[GAM] Ag2GeSe2Te in #44: average volume per atom = 30.8 Å3/atom